Simulation summary

formula; space group; functional; average distance d_avg from Si to the 6 nearest atoms [Å]; average distance d_avg from Sn to the 6 nearest atoms [Å]
GeSn2SiO8; P2/m; DFT-PBEsol; 1.842; 2.043